First-principles data

crystal & space group & functional & remark & electron effective mass [m_e] \\
\hline
Cu2Sc4AsPSe4 & C222 & r2SCAN & doubtful & 1.16 \\